- PdPtGe4 (Pnc2): DFT (r2SCAN) interband ε2 (0.5 eV) 40, interband ε2 (0.75 eV) 26, interband ε2 (1 eV) 29, interband ε2 (1.25 eV) 36, interband ε2 (1.5 eV) 36, interband ε2 (2 eV) 22
- RbCaP3O9 (P-6c2, no. 188): DFT (r2SCAN) electrons per atom (filled shells, Rb 4p) 6.0, band centre from the valence band top (filled shells, Rb 4p) -8.11 eV, electrons per atom (filled shells, P 3p) 1.1, band centre from the valence band top (filled shells, P 3p) -5.65 eV, electrons per atom (filled shells, O 2p) 5.1, band centre from the valence band top (filled shells, O 2p) -2.82 eV
- A-site-ordered perovskite PrCu3Ru4O12: r²SCAN+U site moments without 4f moments (Ru) 1.02 μB
- BaYAgO3 (P21/m): DFT (r2SCAN) bulk modulus 91 GPa
- magnesium nickel platinum oxide Mg3Ni3PtO8 (R-3m, no. 166): r²SCAN+U theoretical band gap 2.87 eV
- maslovite (BiPtTe): r²SCAN+rVV10 electrons per atom (filled shells, Bi 6s) 1.9, band centre from the Fermi level (filled shells, Bi 6s) -11.30 eV, electrons per atom (filled shells, Bi 6p) 3.0, band centre from the Fermi level (filled shells, Bi 6p) -3.73 eV, electrons per atom (filled shells, Pt 5d) 9.0, band centre from the Fermi level (filled shells, Pt 5d) -3.79 eV
- SrCu9Ga4 (I4/mcm): DFT (r2SCAN) states at the Fermi level per eV per atom of its element (Sr 4d) 0.51, states at the Fermi level per eV per atom of its element (Cu 3d) 0.15, states at the Fermi level per eV per atom of its element (Ga 4s) 0.072, states at the Fermi level per eV per atom of its element (Ga 4p) 0.69
- Mg-Pd-Bi compound Mg2PdBi2 (Ibam, no. 72): DFT (r2SCAN) mean Bader charge (Mg) 1.52 e, mean Bader charge (Pd) -1.17 e, mean Bader charge (Bi) -0.94 e